Simulation summary

* Si₄O₅N₂/Si(001), Si atom (bonded to 1 H at 1.67 Å and 4 Si at 2.34 to 2.47 Å; bonded to the added H; 6.5 Å into the Si from the interface) at interstitial H (charge -1; 7.4 Å into the Si from the interface) in a stack: HSE06 ΔSCF (remark: atoms' shifts narrowly missed their lab check; one small model of the interface; the frozen core made Si's shifts 12% too large in test molecules) Si 2p CLS vs. the average BE inside defect-free Si -0.48 eV
* Ruddlesden-Popper-type Sr₅Ti₄O₁₃ with barium substituting for 2 of the strontium atoms in 2 formula units, lowest-energy configuration in the search, zero-stress geometry, symmetry Cm: r2SCAN+rVV10 (remark: not checked against measurements) O weight at the valence band maximum (VBM) 0.99, normalised weight w_Ti at the conduction band edge 0.95
* In-Ga-Zn oxide (amorphous, 2:1:1 metal atomic ratio), Zn atom (bonded to 4 O; 3.88 Å from the defect) at an O vacancy holding one H (charge -1; as H on metal; the missing O was bonded to 1 In, 2 Ga and 1 Zn; nearest metals Ga at 1.6 Å, Ga at 1.6 Å, Zn at 2.1 Å, In at 2.1 Å and In at 3.7 Å): LAK on r2SCAN geometries (remark: such values missed their lab check; a learned potential made the glass; it may ionize in a larger cell; metals trap two of the electrons, and in HSE06 such forms are almost never as stable as charge +1) C_Q(⁶⁷Zn) -20.2 MHz
* adsorbate-free Mo(110), band of the in-plane vibration of H bonded to three Mo (the highest in wavenumber of 3 such; one mode per cell) at the reacting site before the step SiH2* → SiH* + H* (earlier: SiH4 dissociates at its bond to H, then the fragment gives H to the face), in-plane cell area of 1.1 nm²: DFT (PBEsol) (remark: such values missed their lab check in r2SCAN+rVV10) harmonic normal-mode frequency 930 cm^-1
* amorphous In-Ga oxide (In:Ga = 1:2), In atom (bonded to 6 O; 3.94 Å from the defect) at an O vacancy with one H 3.6 Å away (charge -1; as H on metal; the missing O was bonded to 1 In and 2 Ga; the metals nearest to the vacant site are In at 1.5 Å, Ga at 1.7 Å, In at 2.5 Å, Ga at 3.0 Å and Ga at 3.3 Å): DFT (r2SCAN) (remark: such values missed their lab check, which had only other elements; a learned potential made the glass; metals trap two of the electrons, and in HSE06 such forms are almost never as stable as charge +1) ¹¹⁵In NMR quadrupolar coupling parameter C_Q 213 MHz, EFG tensor asymmetry 0.80
* first intermediate in the cleavage of the Si–O bond of the SiO₂ cluster model Si(OSiH₃)(OH)₂-OH by H₂PO₄⁻ in water, 3 further explicit waters, etchant at 1 mol/L, associative path; at this point: adduct: ωB97M-V/SMD//B3LYP-D4 Wiberg bond index of the Si–O bond to the leaving group 0.66, IAO charge on the central Si atom 1.86 e, intrinsic atomic orbital (IAO) charge of the departing oxygen -0.87 e
* the reaction HCl* → Cl* + H* on Si-terminated CoSi2(111) precovered with 5.4 N per nm², 1.12 nm² cell: harmonic transition-state theory on rev-vdW-DF2 (remark: this method missed its lab check on clean surfaces' barriers; the surface itself rearranges; counts from the reactant's rearranged layer; may include a further rebuilding of the surface; the layer is metastable) log10 of the reactive uptake coefficient at 300 °C, excluding site blocking by the layer -1.0
* gas-phase addition Mo((CH3)3CN)2(N(CH3)2)2 + BH3 → MoH(BH2NC(CH3)3)((CH3)3CN)(N(CH3)2)2: PBE0-D3(BJ)//ωB97X-D3(BJ) (remark: not checked against measurements; a species has a lower, rearranged form) molar reaction enthalpy ΔrH at T = 298 K -94.8 kJ/mol